- amorphous InGaZnO4, O atom (bonded to 1 In, 1 Ga and 1 Zn; 2.82 Å from the defect) at an O vacancy (charge 0; the missing O was bonded to 1 In, 1 Ga and 1 Zn; nearest metals In at 1.6 Å, Ga at 1.6 Å, Zn at 2.7 Å, Zn at 3.1 Å and Ga at 3.4 Å): LAK on r2SCAN geometries (remark: such values missed their lab check; a learned potential made the glass) ¹⁷O quadrupolar coupling constant C_Q 4.52 MHz